First-principles data

rev-vdW-DF2 predicts that Ti(CH3CH(CH3)O) adsorbed on Si/Ti-terminated C54-TiSi2(131) (axes a < b < c) has a net Bader charge on the adsorbate of 0.52 e, a work function change on adsorption (one adsorbate per 1.11 nm²) of -0.84 eV and a highest harmonic wavenumber of the adsorbate of 3015 cm-1.

PBEsol on r²SCAN geometries gives Mo at an Zr site in a-Ru₅₀Zr₅₀ (mean across local environments, one per site) (remark: not checked against measurements; a learned potential made the glass; only 1 site gave a value) a substitution energy (against bulk Mo and bulk Zr) of 1.60 eV.

ωB97M-V//ωB97X-D3(BJ) gives gaseous WOI⁻ (triplet, anion of: iodooxotungsten) (remark: the singlet is spin-contaminated, so the true gap is probably about twice this; a ground state's spin is unsure) an electronic energy of the singlet relative to the triplet of 0.36 eV.

HSE06-D3(BJ)//r²SCAN+rVV10 gives the reaction O-WF5* + NH3 → O-WF4(NH2)* + HF (co-reactant's ligand exchange; following O-H* + WF6 → O-WF5* + HF; the grafted W is bonded to one O of the surface) on alpha-cristobalite SiO₂ (101) surface, single silanol coverage 4.9 /nm² (1.63 nm² surface cell) (remark: not checked against measurements; other bonds change too) a reaction energy (from the separated reactants to the separated products) of 0.39 eV.

HSE06 on r²SCAN geometries gives an O atom (neighbours Ga at 1.83 Å (which has 4 O), Zn at 2.00 Å (4 O), Zn at 2.04 Å (4 O), Ga at 2.21 Å (4 O); 3.37 Å from the defect) at an O vacancy (charge +1; the missing O was bonded to 2 Ga and 1 Zn; nearest metals Ga at 1.8 Å, Zn at 2.0 Å, Ga at 2.7 Å, Ga at 3.5 Å and Ga at 3.6 Å) in amorphous gallium zinc oxide with an atomic Ga:Zn ratio of 1:1 (remark: not checked against measurements; a learned potential made the glass; this form is never the stable one in HSE06) an isotropic ¹⁷O hyperfine coupling of -39.9 MHz, a principal ¹⁷O hyperfine value (smallest in size) of -32.3 MHz, a principal ¹⁷O hyperfine value (middle in size) of -32.4 MHz and a principal ¹⁷O hyperfine value (largest in size) of -55.2 MHz.

dielectric-dependent range-separated hybrid r²SCAN gives W-site In in free-standing 2H-WS₂ single layer (remark: such values missed their lab check) a transition level above valence band (+1/0) of 0.48 eV, a transition level below conduction band (+1/0) of 2.45 eV, a transition level relative to the vacuum level (+1/0) of -5.95 eV, a transition level above valence band (0/-1) of 1.64 eV, a transition level below conduction band (0/-1) of 1.29 eV and a transition level relative to the vacuum level (0/-1) of -4.80 eV.

r²SCAN+rVV10 gives a short-circuited CoSi₂(001)/Hf₀.₅Zr₀.₅O₂(001)/CoSi₂(001) capacitor with a ferroelectric Pca2_1 film and Si-terminated electrodes (8 cation planes thick, ordered alloy, fluorite-type CoSi2 strained to fit the film, abrupt single-domain model, polarization counted from cubic fluorite, with 1 O removed for each outermost cation at its top interface, polarized away from the top interface, planes counted from the interface that the polarization points away from) (remark: not checked against measurements; the electrode is strained by up to 5.1%) a density of states at the Fermi level in cation plane 1 of 0.091 per eV per cation, a density of states at the Fermi level in cation plane 2 of 0.0095 per eV per cation, a density of states at the Fermi level in cation plane 3 of 0.00044 per eV per cation, a density of states at the Fermi level in cation plane 4 of 2.5e-05 per eV per cation, a density of states at the Fermi level in cation plane 5 of 3.1e-05 per eV per cation and a density of states at the Fermi level in cation plane 6 of 0.00035 per eV per cation.

ωB97M-V//ωB97X-D3(BJ) predicts that gaseous AlMe3(CO) (name: carbonyltrimethylaluminium) has a C 2p share of the orbital emptied by vertical ionization of 77 %, a Al 3p share of the orbital emptied by vertical ionization of 9 %, a H 1s share of the orbital emptied by vertical ionization of 6 %, a C 2s share of the orbital emptied by vertical ionization of 5 % and a root-mean-square radius of the orbital emptied by vertical ionization of 1.9 Å.

r²SCAN+rVV10 predicts that SiH2(NHtBu)2 adsorbed on hydroxylated hexagonal La2O3(0001), with 10.0 OH per nm² (molecular adsorption, coverage 0.83 nm⁻²) (remark: one of several forms of this termination; the surface is metastable, as it has a lower form; a bond of the surface opens) has a deformation energy of the surface of 1.55 eV, a deformation energy of the adsorbate of 2.11 eV, an interaction energy of the deformed adsorbate and surface of -4.88 eV and a nonlocal dispersion term of the adsorption energy of -0.74 eV.

ωB97M-V//ωB97X-D3(BJ) predicts that gaseous CFBr2I (name: dibromofluoroiodomethane) has a I 5p share of the extra electron's orbital in the relaxed anion of 42 %, a C 2p share of the extra electron's orbital in the relaxed anion of 17 %, a C 2s share of the extra electron's orbital in the relaxed anion of 17 %, a Br 4p share of the extra electron's orbital in the relaxed anion of 16 % and a root-mean-square radius of the extra electron's orbital in the relaxed anion of 2.3 Å.

BEEF-vdW on rev-vdW-DF2 geometries predicts that an ordered monolayer of the thiol C10H5F17S (R-SH → RS* + ½ H2, R = 1H,1H,2H,2H-perfluorodecyl) on bare Ru(0001) (3.17 molecules per nm², 2 per cell) (remark: this kind of calculation missed its lab check; such changes were mostly too negative) has a change in work function on coating of -0.20 eV.

r²SCAN + T-matrix and Boltzmann transport gives the H interstitial (Hᵢ) in zincite (zinc monoxide) (+1 charge state, 1 × 10²⁰ defects per cm³, excluding scattering by free carriers, isotropic average) (remark: this method missed its lab check on dopants that give free carriers; the defect's scattering is probably a little low; rough, as an atom is too loosely held to be harmonic) a lattice thermal conductivity at 300 K (free paths limited by boundaries to 20 nm) of 8.94 W/(m K), a lattice thermal conductivity at 300 K (free paths limited by boundaries to 100 nm) of 15.1 W/(m K) and a lattice thermal conductivity at 300 K (free paths limited by boundaries to 1000 nm) of 21.3 W/(m K).

ωB97M-V//ωB97X-D3(BJ) predicts that the gas-phase ion-pair formation e⁻ + ZnH(iPr) → Zn(iPr)⁺ + H⁻ + e⁻ (remark: not checked against measurements) has a thermochemical threshold energy at 0 K of 9.27 eV.

ωB97X-D3(BJ) predicts that gaseous MgH(NHMe) (name: hydrido(methylamido)magnesium) has a Hirshfeld charge on the Mg atom of 0.61 e, a Hirshfeld charge on the lone H on the central Mg of -0.25 e and a Hirshfeld charge on the methylamido ligand of -0.36 e.

PBEsol + defect scattering theory predicts that a Pd-on-Al antisite (Pd_Al) in trigonal Pd₂Al₃ (P3̄m1, no. 164) (Al 2d site) (remark: not checked against measurements) has a residual resistivity in the dilute limit (averaged over directions) of 10.7 μΩ cm per at.%.

PBEsol predicts that Sc-Ta co-doped m-Hf₀.₅Zr₀.₅O₂ (P21/c), 12.5 cat% Sc and 12.5 cat% Ta (zero pressure, one Hf₁₂Zr₁₂Sc₄Ta₄O₆₄ SQS) (remark: not checked against measurements) has an energy relative to the polar Pca21 phase of -58.1 meV per formula unit.